Calculated properties

Within PBE+D3(BJ), a sheet of Bi2Te2Se in R3m (1 layer) is found to have an average nearest-neighbor distance of 3.018 Å, a separation of the outermost nuclei along the surface normal of 7.447 Å and an a-axis length of 4.277 Å.
Within DFT (PBEsol), a (100) slab of FeCo in Cmmm (thickness t = 8.3 Å) is found to have an average nearest-neighbor distance of 2.360 Å, a film thickness t from the outermost nuclear positions of 6.892 Å and a separation of the closest pair of atoms of 2.335 Å.
Within DFT (PBEsol), a (100) slab of TiSi (titanium monosilicide) in Cmmm (thickness t = 5.4 Å) is found to have an average nearest-neighbor distance of 2.641 Å, a film thickness t from the outermost nuclear positions of 3.693 Å and a separation of the closest pair of atoms of 2.634 Å.
A (11-20) slab of AlGaInSb3 in P3m1 (thickness t = 8.9 Å) was studied in DFT (PBEsol), where its average nearest-neighbor distance equals 2.680 Å, its film thickness t from the outermost nuclear positions equals 7.652 Å and its separation of the closest pair of atoms equals 2.630 Å.